First-principles data

DFT (PBEsol) run on ZrPt3O (Pm-3m, no. 221) finished: VRH shear modulus G = 27.41 GPa, E_Hill = 78.67 GPa, elastic stiffness c11 = 358.0 GPa, elastic stiffness c12 = 123.4 GPa, elastic stiffness c44 = 3.53 GPa, Poisson's ratio (Hill) = 0.435
PET-OMAD-S (machine-learned potential) run on Ga4B3N7 (R3m, no. 160) finished: VRH shear modulus G = 113.3 GPa, E_Hill = 292.3 GPa, elastic stiffness c11 = 348.3 GPa, elastic stiffness c12 = 190.0 GPa, elastic stiffness c13 = 108.2 GPa, elastic stiffness c33 = 598.2 GPa
MACE-MPA-0 (machine-learned potential) run on Li2C2N2TeSe (P3m1) finished: VRH shear modulus G = 6.17 GPa, E_Hill = 16.70 GPa, elastic stiffness c11 = 25.83 GPa, elastic stiffness c12 = 15.22 GPa, elastic stiffness c13 = 11.86 GPa, elastic stiffness c33 = 42.71 GPa
PET-OMat-S (machine-learned potential) run on Ca4Se3 (R-3m, no. 166) finished: VRH shear modulus G = 21.16 GPa, E_Hill = 52.57 GPa, Poisson's ratio (Hill) = 0.242, aggregate compressional wave velocity VP = 4.406 km/s, transverse acoustic velocity vT in polycrystalline form = 2.570 km/s, Debye temperature from elastic wave velocities = 275.0 K
DFT (PBEsol) run on Ti2SiGeO8 (I-4m2, no. 119), same cell size and shape as Hf2SiGeO8 finished: VRH shear modulus G = 56.78 GPa, E_Hill = 148.2 GPa, elastic stiffness c11 = 198.1 GPa, elastic stiffness c12 = 28.66 GPa, elastic stiffness c13 = 111.1 GPa
PET-OMAD-S (machine-learned potential) run on Nb3TiGe2Sn2 (P3m1, no. 156) finished: VRH shear modulus G = 67.12 GPa, E_Hill = 171.1 GPa, elastic stiffness c11 = 178.4 GPa, elastic stiffness c12 = 88.24 GPa, elastic stiffness c13 = 104.4 GPa, elastic stiffness c33 = 193.1 GPa
PET-OMat-S (machine-learned potential) run on IrV8 (I4/mmm, no. 139) finished: VRH shear modulus G = 59.68 GPa, E_Hill = 162.6 GPa, elastic stiffness c11 = 305.2 GPa, elastic stiffness c12 = 137.6 GPa, elastic stiffness c13 = 146.9 GPa, elastic stiffness c33 = 296.2 GPa
MACE-MPA-0 (machine-learned potential) run on Cd2AsN3 (Cmc2_1, no. 36) finished: VRH shear modulus G = 34.41 GPa, E_Hill = 93.03 GPa, Poisson's ratio (Hill) = 0.352, aggregate compressional wave velocity VP = 4.850 km/s, transverse acoustic velocity vT in polycrystalline form = 2.319 km/s, Debye temperature from elastic wave velocities = 316.4 K
PET-OMat-S (machine-learned potential) run on CrIrLu2O8 (Cmmm, no. 65) finished: VRH shear modulus G = 73.30 GPa, E_Hill = 189.3 GPa, Poisson's ratio (Hill) = 0.291, aggregate compressional wave velocity VP = 5.550 km/s, transverse acoustic velocity vT in polycrystalline form = 3.011 km/s, Debye temperature from elastic wave velocities = 432.6 K
MACE-MPA-0+D3(BJ) (machine-learned potential) run on InSbS3 (P3m1, no. 156) finished: VRH shear modulus G = 14.41 GPa, E_Hill = 38.17 GPa, elastic stiffness c11 = 81.34 GPa, elastic stiffness c12 = 44.59 GPa, elastic stiffness c13 = 19.65 GPa, elastic stiffness c33 = 36.29 GPa
PET-MAD-S 1.6 (machine-learned potential) run on wurtzite gallium antimonide (P6_3mc, no. 186) finished: VRH shear modulus G = 31.39 GPa, E_Hill = 77.68 GPa, elastic stiffness c11 = 94.89 GPa, elastic stiffness c12 = 32.47 GPa, elastic stiffness c13 = 19.34 GPa, elastic stiffness c33 = 111.6 GPa; vs observed: GaSb (F-43m): shear modulus = 34 GPa (polycrystal, 298 K); GaSb (cubic, F-43m): Young's modulus = 76 GPa (298 K)
MACE-MPA-0 (machine-learned potential) run on NiV5 (P6_3/mmc, no. 194) finished: VRH shear modulus G = 41.34 GPa, E_Hill = 112.4 GPa, elastic stiffness c11 = 195.0 GPa, elastic stiffness c12 = 96.91 GPa, elastic stiffness c13 = 113.5 GPa, elastic stiffness c33 = 165.6 GPa
DFT (r2SCAN) run on Ga2MgGeN4 (Pmm2, no. 25) finished: VRH shear modulus G = 95.85 GPa, E_Hill = 242.3 GPa, Poisson's ratio (Hill) = 0.264, aggregate compressional wave velocity VP = 7.578 km/s, transverse acoustic velocity vT in polycrystalline form = 4.290 km/s
PET-OMat-S (machine-learned potential) run on CuAg5 (Cmmm) finished: VRH shear modulus G = 21.97 GPa, E_Hill = 61.07 GPa, Poisson's ratio (Hill) = 0.390, aggregate compressional wave velocity VP = 3.507 km/s, transverse acoustic velocity vT in polycrystalline form = 1.490 km/s, Debye temperature from elastic wave velocities = 195.6 K
PET-OMat-S (machine-learned potential) run on Y3Li2NaS6 (C2/m, no. 12) finished: VRH shear modulus G = 27.68 GPa, E_Hill = 69.16 GPa, Poisson's ratio (Hill) = 0.249, aggregate compressional wave velocity VP = 5.075 km/s, transverse acoustic velocity vT in polycrystalline form = 2.934 km/s, Debye temperature from elastic wave velocities = 349.6 K
DFT (r2SCAN) run on Cd4SeSTe2 (Aem2, no. 39) finished: VRH shear modulus G = 15.17 GPa, E_Hill = 41.14 GPa, Poisson's ratio (Hill) = 0.356, aggregate compressional wave velocity VP = 3.518 km/s, transverse acoustic velocity vT in polycrystalline form = 1.665 km/s